Calculated properties

- Mo4Cr [I4/m, no. 87]: DFT (PBEsol) (remark: without LO-TO splitting) highest phonon wavenumber at q = 0 (without LO–TO splitting) 275 1/cm
- Y3ScIr4 [P4/mmm, no. 123]: DFT (PBEsol) (remark: without LO-TO splitting) highest phonon wavenumber at q = 0 (without LO–TO splitting) 294 1/cm
- Sc6MnGa5 [Immm, no. 71]: SevenNet-l3i5 (machine-learned potential) (remark: without LO-TO splitting) highest phonon wavenumber at q = 0 (without LO–TO splitting) 231 1/cm
- Ir3CuAl4 [P4/mmm, no. 123]: DFT (PBEsol) (remark: without LO-TO splitting) highest phonon wavenumber at q = 0 (without LO–TO splitting) 433 1/cm
- AuAg4 [R-3m, no. 166]: EAM (force field) (remark: without LO-TO splitting) highest phonon wavenumber at q = 0 (without LO–TO splitting) 164 1/cm
- NiCuZnAl [F-43m, no. 216]: PET-OMat-S (machine-learned potential) (remark: without LO-TO splitting) highest phonon wavenumber at q = 0 (without LO–TO splitting) 284 1/cm
- SnGe4Te5 [Cm]: PET-OMat-S (machine-learned potential) (remark: without LO-TO splitting) highest phonon wavenumber at q = 0 (without LO–TO splitting) 172 1/cm
- BaMg2Ag4Zn [R-3m, no. 166]: DFT (PBEsol) (remark: without LO-TO splitting) highest phonon wavenumber at q = 0 (without LO–TO splitting) 246 1/cm
- SrPdCuAsSb [P4/nmm]: PET-OMat-S (machine-learned potential) (remark: without LO-TO splitting) highest phonon wavenumber at q = 0 (without LO–TO splitting) 185 1/cm
- Pb2RuBiO6 [P2_1/c, no. 14]: SevenNet-l3i5 (machine-learned potential) (remark: not the ground state; without LO-TO splitting) highest phonon wavenumber at q = 0 (without LO–TO splitting) 584 1/cm
- Ti4In2C [I4_1/amd, no. 141]: DFT (PBEsol) (remark: without LO-TO splitting) highest phonon wavenumber at q = 0 (without LO–TO splitting) 673 1/cm
- IrPd3As8 [R-3, no. 148]: DFT (PBEsol) (remark: without LO-TO splitting) highest phonon wavenumber at q = 0 (without LO–TO splitting) 265 1/cm